{"formula": "TiNbAl", "sg": "Imm2", "xc": "RPA@r2SCAN", "E_form [eV/atom]": -0.24}
{"formula": "TiMo₃", "sg": "P4/mmm", "xc": "HSE06 hybrid DFT", "remark": "doubtful: it includes the strain energy of another functional's geometry", "E_form [eV/atom]": -0.07}
{"formula": "In₂PbGeTe₂", "sg": "Cm", "xc": "vdW-DF3-opt2", "E_form [eV/atom]": -0.09}
{"formula": "CrP2", "sg": "P-6m2", "xc": "PET-OMat-S+D3(BJ) (machine-learned potential)", "E_form [eV/atom]": -0.39}
{"formula": "MgCu2SiS3Se", "sg": "Cm", "xc": "SevenNet-0 (machine-learned potential)", "E_form [eV/atom]": -0.66}
{"formula": "MgCdO₂", "sg": "R-3m", "xc": "LAK", "E_form [eV/atom]": -2.13}
{"formula": "W₄GeSi₇", "sg": "P4mm", "xc": "MACE-MPA-0 (machine-learned potential)", "E_form [eV/atom]": -0.30}
{"formula": "cubic strontium fluoride", "case": "Pnma symmetry before optimization", "xc": "DFT-LDA", "E_form [eV/atom]": -4.18, "lab value": "formation enthalpy = -289 kcal/mol (298 K)"}
{"formula": "Ga₂AlInAs₃Sb", "sg": "Cm", "xc": "DFT (PBEsol)", "E_form [eV/atom]": -0.24}
{"formula": "YLuTa2O8", "sg": "C2", "xc": "r2SCAN meta-GGA", "E_form [eV/atom]": -3.54}
{"formula": "Mg₃Pd₂In", "sg": "P4/mmm", "xc": "r2SCAN meta-GGA", "E_form [eV/atom]": -0.55}
{"formula": "Mg₂TeSe", "sg": "P4/nmm", "case": "periodic 4/4 multilayer", "xc": "PET-OMAD-S+D3(BJ) (machine-learned potential)", "E_form [eV/atom]": -1.04}
{"formula": "LiPdH", "sg": "P4/mmm", "xc": "DFT (PBEsol)", "E_form [eV/atom]": -0.45}
{"formula": "Rb₂TeO₄ (rubidium tellurate)", "sg": "I-42m", "xc": "r2SCAN+D3(BJ)-ATM", "E_form [eV/atom]": -1.47}
{"formula": "InAl₃N₂Sb₂", "sg": "R3m", "xc": "r2SCAN meta-GGA", "E_form [eV/atom]": -0.14}
{"formula": "SnHg₂TeSSe", "sg": "P2₁", "xc": "PET-MAD-S 1.6 (machine-learned potential)", "E_form [eV/atom]": -0.22}
{"formula": "Mo₂PtRh", "sg": "Pmm2", "xc": "BEEF-vdW", "E_form [eV/atom]": -0.25}
{"formula": "CaIn₂Se₄", "sg": "Fd-3m", "xc": "r2SCAN meta-GGA", "E_form [eV/atom]": -1.06}
{"formula": "MgZn₃Si₄As₈", "sg": "P1", "xc": "vdW-DF3-opt2", "remark": "doubtful: it includes the strain energy of another functional's geometry", "E_form [eV/atom]": -0.18}
{"formula": "SrGaInS₄", "sg": "P4/nbm", "xc": "r2SCAN+rVV10", "E_form [eV/atom]": -1.33}
{"formula": "In₃N₂As", "sg": "P6₃mc", "xc": "DFT (PBEsol)", "E_form [eV/atom]": 0.12}
{"formula": "Ir₂Hg₅", "sg": "C2/m", "xc": "DFT (PBEsol)", "E_form [eV/atom]": 0.28}
{"formula": "SrZn2SnSi", "sg": "I4mm", "xc": "DFT (PBEsol)", "E_form [eV/atom]": -0.32}
{"formula": "RbIrF₆ (rubidium hexafluoroiridate(V))", "sg": "R-3m", "xc": "DFT-LDA", "E_form [eV/atom]": -2.14}
{"formula": "BaAgAu2Zn", "sg": "I-4m2", "xc": "r2SCAN meta-GGA", "E_form [eV/atom]": -0.46}
{"formula": "Fe6Al3VSi2", "sg": "Cmmm", "xc": "DFT-LDA", "remark": "doubtful: it includes the strain energy of another functional's geometry", "E_form [eV/atom]": -0.62}
{"formula": "PdAu₂Cu₉", "sg": "P-3m1", "xc": "DFT (PBEsol)", "E_form [eV/atom]": -0.07}
{"formula": "KAuC₂", "sg": "P4₂/mmc", "xc": "r2SCAN meta-GGA", "E_form [eV/atom]": 0.11}
{"formula": "C-type lutetium pyrosilicate", "xc": "DFT-LDA", "E_form [eV/atom]": -3.51}
{"formula": "epsilon-tantalum nitride", "sg": "P-62m", "xc": "SG4", "E_form [eV/atom]": -1.29, "lab value": "TaN (hexagonal): formation enthalpy = -252.5 kJ/mol, or -1.308 eV/atom"}
{"formula": "In₂Ga₂AsP₃", "sg": "Pm", "xc": "DFT-LDA", "remark": "doubtful: it includes the strain energy of another functional's geometry", "E_form [eV/atom]": -0.27}
{"formula": "RbLi2PBr6", "sg": "R-3", "xc": "PET-OMAD-S (machine-learned potential)", "E_form [eV/atom]": -1.21}